{"formula": "Mg₃Ca", "sg": "P6₃/mmc, hexagonal", "xc": "PBEsol", "phonon-limited in-plane resistivity ρ_ab at 300 K [μΩ·cm]": 11.58, "phonon-induced electrical resistivity in the c direction at 300 K [μΩ·cm]": 15.80, "electron-phonon mass enhancement parameter λ": 0.295, "electronic mean free path at T = 300 K [nm]": 10.94}